r²SCAN predicts that Ga6Ag5Mg (C2/m, no. 12) has a plasma frequency ωp of 7.16 eV, a square root of the mean-square Fermi velocity of 10.9 ×10⁵ m/s, a resistivity–mean free path product (ρλ) of 11.0 ×10⁻¹⁶ Ω m², a minimum plasma energy ħω_p of 6.04 eV, a maximum plasma energy ħω_p of 7.80 eV and a resistivity scaling figure of merit ρλ for the best axis of 9.67 ×10⁻¹⁶ Ω m². r²SCAN gives Y2Ge3 (P4/mbm) a plasma frequency ωp of 3.55 eV, a square root of the mean-square Fermi velocity of 5.51 ×10⁵ m/s, a resistivity–mean free path product (ρλ) of 24.0 ×10⁻¹⁶ Ω m², a minimum plasma energy ħω_p of 2.79 eV, a maximum plasma energy ħω_p of 3.87 eV and a resistivity scaling figure of merit ρλ for the best axis of 22.3 ×10⁻¹⁶ Ω m². r²SCAN gives InPd2 (C2/m, no. 12) a plasma frequency ωp of 5.89 eV, a square root of the mean-square Fermi velocity of 9.21 ×10⁵ m/s, a resistivity–mean free path product (ρλ) of 13.5 ×10⁻¹⁶ Ω m², a minimum plasma energy ħω_p of 4.27 eV, a maximum plasma energy ħω_p of 7.25 eV and a resistivity scaling figure of merit ρλ for the best axis of 9.16 ×10⁻¹⁶ Ω m². r²SCAN predicts that Cu2PtSc (I4/mmm, no. 139) has a plasma frequency ωp of 5.26 eV, a square root of the mean-square Fermi velocity of 6.11 ×10⁵ m/s, a resistivity–mean free path product (ρλ) of 12.0 ×10⁻¹⁶ Ω m², a minimum plasma energy ħω_p of 4.77 eV, a maximum plasma energy ħω_p of 5.49 eV and a resistivity scaling figure of merit ρλ for the best axis of 11.0 ×10⁻¹⁶ Ω m². r²SCAN predicts that Co2Mg2P (P4/mbm, no. 127) has a plasma frequency ωp of 2.16 eV, a square root of the mean-square Fermi velocity of 3.29 ×10⁵ m/s, a resistivity–mean free path product (ρλ) of 37.7 ×10⁻¹⁶ Ω m², a minimum plasma energy ħω_p of 2.02 eV, a maximum plasma energy ħω_p of 2.23 eV and a resistivity scaling figure of merit ρλ for the best axis of 33.8 ×10⁻¹⁶ Ω m². r²SCAN gives LaCoGeSi2 (I4mm) a plasma frequency ωp of 3.44 eV, a square root of the mean-square Fermi velocity of 4.68 ×10⁵ m/s, a resistivity–mean free path product (ρλ) of 20.7 ×10⁻¹⁶ Ω m², a minimum plasma energy ħω_p of 3.18 eV, a maximum plasma energy ħω_p of 3.56 eV and a resistivity scaling figure of merit ρλ for the best axis of 20.1 ×10⁻¹⁶ Ω m². r²SCAN predicts that Ru4CrSc3 (P4/mmm, no. 123) has a plasma frequency ωp of 4.82 eV, a square root of the mean-square Fermi velocity of 4.45 ×10⁵ m/s, a resistivity–mean free path product (ρλ) of 11.2 ×10⁻¹⁶ Ω m², a minimum plasma energy ħω_p of 3.38 eV, a maximum plasma energy ħω_p of 5.40 eV and a resistivity scaling figure of merit ρλ for the best axis of 9.38 ×10⁻¹⁶ Ω m². r²SCAN gives In3Pt2PdY3 (P-62m, no. 189) a plasma frequency ωp of 3.99 eV, a square root of the mean-square Fermi velocity of 4.12 ×10⁵ m/s, a resistivity–mean free path product (ρλ) of 15.7 ×10⁻¹⁶ Ω m², a minimum plasma energy ħω_p of 3.11 eV, a maximum plasma energy ħω_p of 5.33 eV and a resistivity scaling figure of merit ρλ for the best axis of 9.34 ×10⁻¹⁶ Ω m². r²SCAN predicts that CaRh3ZnSi (P-6m2) has a plasma frequency ωp of 4.95 eV, a square root of the mean-square Fermi velocity of 5.95 ×10⁵ m/s, a resistivity–mean free path product (ρλ) of 13.1 ×10⁻¹⁶ Ω m², a minimum plasma energy ħω_p of 3.05 eV, a maximum plasma energy ħω_p of 7.40 eV and a resistivity scaling figure of merit ρλ for the best axis of 6.48 ×10⁻¹⁶ Ω m². r²SCAN gives PtCoFeTa (Pmmm, no. 47) a plasma frequency ωp of 4.01 eV, a square root of the mean-square Fermi velocity of 5.40 ×10⁵ m/s, a resistivity–mean free path product (ρλ) of 17.8 ×10⁻¹⁶ Ω m², a minimum plasma energy ħω_p of 3.96 eV, a maximum plasma energy ħω_p of 4.05 eV and a resistivity scaling figure of merit ρλ for the best axis of 16.8 ×10⁻¹⁶ Ω m². r²SCAN gives ordered Zr0.5Ti0.5In (P4/mmm, no. 123) a plasma frequency ωp of 3.91 eV, a square root of the mean-square Fermi velocity of 4.88 ×10⁵ m/s, a resistivity–mean free path product (ρλ) of 18.2 ×10⁻¹⁶ Ω m², a minimum plasma energy ħω_p of 2.56 eV, a maximum plasma energy ħω_p of 4.44 eV and a resistivity scaling figure of merit ρλ for the best axis of 14.6 ×10⁻¹⁶ Ω m². r2SCAN+U gives PtCoSr2O6 (P-1, no. 2) a plasma frequency ωp of 1.77 eV, a square root of the mean-square Fermi velocity of 1.82 ×10⁵ m/s, a resistivity–mean free path product (ρλ) of 31.7 ×10⁻¹⁶ Ω m², a minimum plasma energy ħω_p of 1.71 eV, a maximum plasma energy ħω_p of 1.84 eV and a resistivity scaling figure of merit ρλ for the best axis of 28.9 ×10⁻¹⁶ Ω m². r²SCAN predicts that AlBaGeF (P4/nmm, no. 129) has a plasma frequency ωp of 1.48 eV, a square root of the mean-square Fermi velocity of 3.80 ×10⁵ m/s, a resistivity–mean free path product (ρλ) of 101 ×10⁻¹⁶ Ω m², a minimum plasma energy ħω_p of 0.09 eV, a maximum plasma energy ħω_p of 1.81 eV and a resistivity scaling figure of merit ρλ for the best axis of 67.3 ×10⁻¹⁶ Ω m². r²SCAN predicts that CoMnMo (Imma, no. 74) has a plasma frequency ωp of 3.38 eV, a square root of the mean-square Fermi velocity of 3.07 ×10⁵ m/s, a resistivity–mean free path product (ρλ) of 14.3 ×10⁻¹⁶ Ω m², a minimum plasma energy ħω_p of 3.30 eV, a maximum plasma energy ħω_p of 3.46 eV and a resistivity scaling figure of merit ρλ for the best axis of 14.0 ×10⁻¹⁶ Ω m². r²SCAN predicts that GaIrTi (P-62m, no. 189) has a plasma frequency ωp of 1.38 eV, a square root of the mean-square Fermi velocity of 2.90 ×10⁵ m/s, a resistivity–mean free path product (ρλ) of 78.4 ×10⁻¹⁶ Ω m², a minimum plasma energy ħω_p of 1.06 eV, a maximum plasma energy ħω_p of 1.51 eV and a resistivity scaling figure of merit ρλ for the best axis of 67.6 ×10⁻¹⁶ Ω m². r²SCAN predicts that La2Ir3ZnAs4 (P-4m2) has a plasma frequency ωp of 4.12 eV, a square root of the mean-square Fermi velocity of 5.87 ×10⁵ m/s, a resistivity–mean free path product (ρλ) of 17.6 ×10⁻¹⁶ Ω m², a minimum plasma energy ħω_p of 3.21 eV, a maximum plasma energy ħω_p of 4.50 eV and a resistivity scaling figure of merit ρλ for the best axis of 15.1 ×10⁻¹⁶ Ω m². r²SCAN gives Al3ZnPa2 (P63/mmc, no. 194) a plasma frequency ωp of 2.98 eV, a square root of the mean-square Fermi velocity of 2.93 ×10⁵ m/s, a resistivity–mean free path product (ρλ) of 17.7 ×10⁻¹⁶ Ω m², a minimum plasma energy ħω_p of 2.81 eV, a maximum plasma energy ħω_p of 3.29 eV and a resistivity scaling figure of merit ρλ for the best axis of 14.8 ×10⁻¹⁶ Ω m². r2SCAN+rVV10 predicts that Ba8NiCu2 (C2/m) has a plasma frequency ωp of 1.44 eV, a square root of the mean-square Fermi velocity of 2.23 ×10⁵ m/s, a resistivity–mean free path product (ρλ) of 57.7 ×10⁻¹⁶ Ω m², a minimum plasma energy ħω_p of 1.33 eV, a maximum plasma energy ħω_p of 1.49 eV and a resistivity scaling figure of merit ρλ for the best axis of 54.0 ×10⁻¹⁶ Ω m². r²SCAN gives RhNiB (Fdd2, no. 43) a plasma frequency ωp of 3.42 eV, a square root of the mean-square Fermi velocity of 3.17 ×10⁵ m/s, a resistivity–mean free path product (ρλ) of 14.1 ×10⁻¹⁶ Ω m², a minimum plasma energy ħω_p of 3.01 eV, a maximum plasma energy ħω_p of 3.76 eV and a resistivity scaling figure of merit ρλ for the best axis of 11.8 ×10⁻¹⁶ Ω m². r²SCAN gives WVP2 (P-3m1, no. 164) a plasma frequency ωp of 4.22 eV, a square root of the mean-square Fermi velocity of 4.40 ×10⁵ m/s, a resistivity–mean free path product (ρλ) of 13.5 ×10⁻¹⁶ Ω m², a minimum plasma energy ħω_p of 3.86 eV, a maximum plasma energy ħω_p of 4.86 eV and a resistivity scaling figure of merit ρλ for the best axis of 9.75 ×10⁻¹⁶ Ω m². r2SCAN+rVV10 predicts that NdTe2 (P4/nmm, no. 129) has a plasma frequency ωp of 4.86 eV, a square root of the mean-square Fermi velocity of 12.6 ×10⁵ m/s, a resistivity–mean free path product (ρλ) of 27.4 ×10⁻¹⁶ Ω m², a minimum plasma energy ħω_p of 0.52 eV, a maximum plasma energy ħω_p of 5.94 eV and a resistivity scaling figure of merit ρλ for the best axis of 18.5 ×10⁻¹⁶ Ω m². r²SCAN predicts that CoTa6As2 (P-62m, no. 189) has a plasma frequency ωp of 3.33 eV, a square root of the mean-square Fermi velocity of 2.93 ×10⁵ m/s, a resistivity–mean free path product (ρλ) of 14.1 ×10⁻¹⁶ Ω m², a minimum plasma energy ħω_p of 3.11 eV, a maximum plasma energy ħω_p of 3.74 eV and a resistivity scaling figure of merit ρλ for the best axis of 10.7 ×10⁻¹⁶ Ω m². r²SCAN predicts that Au6CuBa2Ge (R-3m, no. 166) has a plasma frequency ωp of 4.08 eV, a square root of the mean-square Fermi velocity of 5.91 ×10⁵ m/s, a resistivity–mean free path product (ρλ) of 19.7 ×10⁻¹⁶ Ω m², a minimum plasma energy ħω_p of 3.22 eV, a maximum plasma energy ħω_p of 4.45 eV and a resistivity scaling figure of merit ρλ for the best axis of 16.8 ×10⁻¹⁶ Ω m². r²SCAN gives Sr2CaZn3Sn4 (P-4m2) a plasma frequency ωp of 3.59 eV, a square root of the mean-square Fermi velocity of 8.20 ×10⁵ m/s, a resistivity–mean free path product (ρλ) of 35.9 ×10⁻¹⁶ Ω m², a minimum plasma energy ħω_p of 0.79 eV, a maximum plasma energy ħω_p of 4.36 eV and a resistivity scaling figure of merit ρλ for the best axis of 24.6 ×10⁻¹⁶ Ω m². r²SCAN gives Pd4Au3Sb2 (C2/m) a plasma frequency ωp of 5.68 eV, a square root of the mean-square Fermi velocity of 8.55 ×10⁵ m/s, a resistivity–mean free path product (ρλ) of 13.3 ×10⁻¹⁶ Ω m², a minimum plasma energy ħω_p of 3.79 eV, a maximum plasma energy ħω_p of 6.43 eV and a resistivity scaling figure of merit ρλ for the best axis of 10.5 ×10⁻¹⁶ Ω m². r²SCAN gives AlFe2Ge (Pm-3m, no. 221) a plasma frequency ωp of 3.04 eV, a square root of the mean-square Fermi velocity of 3.37 ×10⁵ m/s, a resistivity–mean free path product (ρλ) of 19.5 ×10⁻¹⁶ Ω m² and a spin polarization of the current of -55 %. r²SCAN predicts that CaCu5-type Ni5Y has a plasma frequency ωp of 4.39 eV, a square root of the mean-square Fermi velocity of 3.68 ×10⁵ m/s, a resistivity–mean free path product (ρλ) of 10.6 ×10⁻¹⁶ Ω m², a minimum plasma energy ħω_p of 4.17 eV, a maximum plasma energy ħω_p of 4.81 eV and a resistivity scaling figure of merit ρλ for the best axis of 8.57 ×10⁻¹⁶ Ω m². r²SCAN gives PtPd3Ba2As4 (P-4m2, no. 115) a plasma frequency ωp of 4.13 eV, a square root of the mean-square Fermi velocity of 4.91 ×10⁵ m/s, a resistivity–mean free path product (ρλ) of 16.4 ×10⁻¹⁶ Ω m², a minimum plasma energy ħω_p of 1.16 eV, a maximum plasma energy ħω_p of 4.99 eV and a resistivity scaling figure of merit ρλ for the best axis of 11.3 ×10⁻¹⁶ Ω m². r²SCAN gives Sc4SbSe2 (Cmcm, no. 63) a plasma frequency ωp of 2.08 eV, a square root of the mean-square Fermi velocity of 2.41 ×10⁵ m/s, a resistivity–mean free path product (ρλ) of 29.8 ×10⁻¹⁶ Ω m², a minimum plasma energy ħω_p of 1.81 eV, a maximum plasma energy ħω_p of 2.28 eV and a resistivity scaling figure of merit ρλ for the best axis of 24.5 ×10⁻¹⁶ Ω m². r2SCAN+rVV10 gives K3Ce3HgSe8 (C2/m) a plasma frequency ωp of 0.08 eV, a square root of the mean-square Fermi velocity of 0.08 ×10⁵ m/s, a resistivity–mean free path product (ρλ) of 641 ×10⁻¹⁶ Ω m², a minimum plasma energy ħω_p of 0.01 eV, a maximum plasma energy ħω_p of 0.14 eV and a resistivity scaling figure of merit ρλ for the best axis of 226 ×10⁻¹⁶ Ω m². r²SCAN predicts that Zn4Ru (I4/m, no. 87) has a plasma frequency ωp of 3.47 eV, a square root of the mean-square Fermi velocity of 4.92 ×10⁵ m/s, a resistivity–mean free path product (ρλ) of 22.6 ×10⁻¹⁶ Ω m², a minimum plasma energy ħω_p of 3.41 eV, a maximum plasma energy ħω_p of 3.58 eV and a resistivity scaling figure of merit ρλ for the best axis of 22.0 ×10⁻¹⁶ Ω m². r²SCAN predicts that Zr4AlC3 (P63/mmc) has a plasma frequency ωp of 3.09 eV, a square root of the mean-square Fermi velocity of 5.47 ×10⁵ m/s, a resistivity–mean free path product (ρλ) of 28.5 ×10⁻¹⁶ Ω m², a minimum plasma energy ħω_p of 1.66 eV, a maximum plasma energy ħω_p of 3.60 eV and a resistivity scaling figure of merit ρλ for the best axis of 21.2 ×10⁻¹⁶ Ω m².